crystal  space group  method  remark  result  measured
rhombohedral In2TeSe  R3m  MACE-MPA-0+D3(BJ) (machine-learned potential)  -  C44 7.56 GPa; VRH Poisson's ratio 0.294  -
rhombohedral bismuth telluride (Bi2Te3)  R-3m  LDA  -  C44 39.47 GPa; VRH Poisson's ratio 0.256  C44 = 27.38 GPa (single crystal, 300 K, sound velocity)
HgZnSeTe  R3m  PBE  doubtful  C44 15.19 GPa; VRH Poisson's ratio 0.342; polycrystalline longitudinal elastic wave velocity v_l 3.056 km s⁻¹; shear sound speed (polycrystalline) 1.498 km s⁻¹; Debye temperature derived from elastic moduli 161.3 K  -
PtAg3Cu4  R3m  EAM (force field)  -  C44 32.55 GPa  -
Zr3CN2  I4/mmm  PET-OMat-S (machine-learned potential)  -  C44 130.9 GPa  -
Sr2SnTiO6  P4/mmm  rigid-ion Morse (force field)  -  C44 104.0 GPa  -
PdNiAgIn2  P3m1  SevenNet-0 (machine-learned potential)  -  C44 18.60 GPa  -
hexagonal hafnium tungsten nitride (HfWN2)  P-6m2  SevenNet-l3i5 (machine-learned potential)  doubtful: it relaxed to a cell whose proportions differ from the given one's by over 8%  C44 116.3 GPa; VRH Poisson's ratio 0.397; polycrystalline longitudinal elastic wave velocity v_l 5.631 km s⁻¹; shear sound speed (polycrystalline) 2.329 km s⁻¹; Debye temperature derived from elastic moduli 353.1 K  -
tetragonal tantalum niobium boride (Ta2NbB2)  P4/mbm  PET-OMat-S (machine-learned potential)  -  C44 169.4 GPa; ω_max(Γ) of the simulation cell 612.3 cm^-1; excess enthalpy over a mechanical mixture of P4/mbm Nb3B2 and P4/mbm Ta3B2 5.498 meV/atom; VRH Poisson's ratio 0.241; polycrystalline longitudinal elastic wave velocity v_l 6.110 km s⁻¹; shear sound speed (polycrystalline) 3.571 km s⁻¹  -
tetragonal lead zirconium titanium oxide (Pb2ZrTiO6)  P4/mmm  PBEsol  -  C44 78.06 GPa; VRH Poisson's ratio 0.286; polycrystalline longitudinal elastic wave velocity v_l 6.024 km s⁻¹; shear sound speed (polycrystalline) 3.300 km s⁻¹; Debye temperature derived from elastic moduli 464.4 K  -
Cd2In3AlO8  R-3m  MACE-MPA-0 (machine-learned potential)  -  C44 45.16 GPa; ω_max(Γ) of the simulation cell 597.7 cm^-1  -
YScN2  P4/mmm  PBE  -  C44 137.9 GPa; VRH Poisson's ratio 0.197; polycrystalline longitudinal elastic wave velocity v_l 8.301 km s⁻¹; shear sound speed (polycrystalline) 5.101 km s⁻¹; Debye temperature derived from elastic moduli 708.5 K  -
trigonal magnesium zinc cadmium oxide (MgZn2Cd3O6)  P3m1  MACE-MPA-0 (machine-learned potential)  -  C44 21.32 GPa; ω_max(Γ) of the simulation cell 552.6 cm^-1; excess enthalpy over a mechanical mixture of P3m1 MgZn5O6 and P3m1 MgCd5O6 27.94 meV/atom  -
rhombohedral scandium yttrium oxide (ScYO3)  R32  MACE-MPA-0+D3(BJ) (machine-learned potential)  -  C44 71.64 GPa; VRH Poisson's ratio 0.300; polycrystalline longitudinal elastic wave velocity v_l 7.375 km s⁻¹; shear sound speed (polycrystalline) 3.939 km s⁻¹; Debye temperature derived from elastic moduli 554.7 K  -
trigonal SnSiC2  P3m1  PET-OMAD-S (machine-learned potential)  -  C44 88.84 GPa  -
rhombohedral Cd5S2SeTe2  R3m  Stillinger-Weber (force field)  -  C44 26.13 GPa; VRH Poisson's ratio 0.270; polycrystalline longitudinal elastic wave velocity v_l 3.929 km s⁻¹; shear sound speed (polycrystalline) 2.207 km s⁻¹; Debye temperature derived from elastic moduli 238.4 K  -